{"formula": "TaNbCr₄", "sg": "I-4m2, No. 119", "xc": "RPA@r2SCAN", "mixing energy relative to TaCr₂ and NbCr₂ in the Fd-3m structure [meV per atom]": -0.041}